Simulation summary

* cubic Ge2ZrTiO6 (No. 225): LAK cell volume per atom 13.0 Å3/atom